[RPBE//r2SCAN+rVV10] H-covered Si(001)-2×1 with rebonded SB steps, reaction SnH4(g) + H* → SnH3* + H2(g) (exchange with a surface group; the two bonds swap partners) at a surface Si atom that is rebonded to a step, 4.73 nm² cell (remark: not checked against measurements): adsorption energy before reaction (negative if bound) = 0.14 eV, reaction energy (from the separated reactants to the separated products) = -0.24 eV, reaction energy (from the separated reactants to the adsorbed products, before desorption) = -0.24 eV, desorption energy of the gaseous product = 0.00 eV
[RPBE//r2SCAN+rVV10] uncovered monoclinic WO3 (001), ligand transfer O* + SF4 → O-SF3* + F*, which hands F to a top W atom (originally bonded to 5 O), periodic surface cell, 1.08 nm² in area (remark: not checked against measurements): adsorption energy before reaction (negative if bound) = 0.16 eV, reaction energy (from the separated reactants to the product) = 0.79 eV, reaction energy (from the separated reactants to the product, at the best site found) = 0.77 eV